bare RuAl(110) surface, surface Ru atom (bonded to H, 6 Al and 4 Ru, and to C and Hf of the adsorbate; 0.2 Å above the adsorbate-free surface's top heavy atom) beside reacted HfCp(NMe2)3 (split into C11H22HfN3 (on Al and Ru) and H (on Ru)), coverage 1.00 × 10¹⁴ cm⁻² by r2SCAN+rVV10 (remark: other products may be lower) -> d(Ru–Hf_ads) 2.76 angstrom